Calculated properties

DFT-r2SCAN run on ZrTiIr4Cu2 [#123], at 4 GPa finished: calculated bandgap = 0.0 eV
WC run on K2SiAsP [#46] finished: calculated lowest direct bandgap = 1.537 eV
AM05 run on BaPb2Te3 [#164], -0.5% biaxial strain in the (0001) plane finished: volume = 36 A^3/atom
MACE-MPA-0 (machine-learned potential) run on CsNaBi2Ti4O12 [#38], -1% biaxial strain in the (001) plane finished: strain energy = 1.654 meV atom⁻¹, average in-plane stress (tensile positive) = -1.818 GPa
r²SCAN+D4 run on ethenetetracarbonitrile [#221] (remark: doubtful: it includes the strain energy of another functional's geometry) finished: heat of formation = 0.3 eV per atom
DFT-PBEsol run on Mg3HfTi2Pt6 [#65] finished: D(E) averaged from about 0.4 eV below to about 0.4 eV above E_F = 0.545 states/eV per atom, spin polarization near E_F = 4.70 %, largest single-site spin moment (m_max) = 0.443 μ_B
DFT-PBEsol run on corundum-type divanadium trioxide [#167], at 6 GPa finished: net magnetic moment μ = 0.4 Bohr magnetons per atom
MACE-MPA-0 (machine-learned potential) run on CSi3 [#115] (remark: doubtful: it relaxed to a cell whose proportions differ from the given one's by over 8%) finished: heat of formation = 0.2 eV per atom
DFT-PBEsol run on double perovskite Cs2NaYBr6, +0.8% biaxial strain in the (001) plane finished: strain energy = 0.461 meV atom⁻¹, average in-plane stress (tensile positive) = 0.313 GPa
vdW-DF run on As2S2Se [R3m] finished: hole eff. mass (directional harmonic avg.) = 0.593 m_e
DFT-PBEsol run on CaLaBiZrO6 [#146] finished: heat of formation = -2.9 eV per atom
MN12-SX run on niobium(II) oxide [#221] finished: calculated bandgap = 0.0 eV [measured: band gap 0 eV (NaCl type, a metal, no gap)]
PET-OMAD-S+D3(BJ) (machine-learned potential) run on InGa2TeSe2 [#156], -2% biaxial strain in the (0001) plane finished: strain energy = 6.414 meV atom⁻¹, average in-plane stress (tensile positive) = -2.038 GPa
MACE-MPA-0 (machine-learned potential) run on BaNaNiF6 [C2] (remark: doubtful) finished: lowest q = 0 optical phonon frequency ν_opt (minus sign if imaginary) = 22.38 1/cm
DFT-HSE06 run on LaY2O4 [#63], +1.5% biaxial strain in the (001) plane (remark: doubtful: the average over energy may be far from the value at the Fermi level itself, and can even change the other way) finished: D(E) averaged from about 0.4 eV below to about 0.4 eV above E_F = 0.147 states/eV per atom
BEEF-vdW run on Ti5TaPt6 [#65] finished: calculated bandgap = 0.0 eV